BEEF-vdW run on CeSi2 (cerium disilicide) (I4_1/amd, no. 141), (110) facet, thickness t = 7.1 Å (remark: doubtful: the average over energy may be far from the value at the Fermi level itself, and can even change the other way) finished: DOS within ~0.2 eV of EF = 2.357 states/eV per atom
r²SCAN+rVV10 run on Cd3S2Te (11-20) (P3m1, no. 156), thickness t = 8.5 Å finished: ionisation energy = 5.9 eV